| Formula | Space group | Functional | Volume [Å³/atom] |
|---|---|---|---|
| In1 Pt1 Yb1 | P-62m | DFT (r2SCAN) | 21.6 |
| Gd3Co2Ge4 | C2/m | DFT (r2SCAN) | 19.2 |
| C2 S1 Ti3 | P63/mmc | DFT (r2SCAN) | 11.7 |
| Cd2GeSiP4 | I-4 | r²SCAN+rVV10 | 21.6 |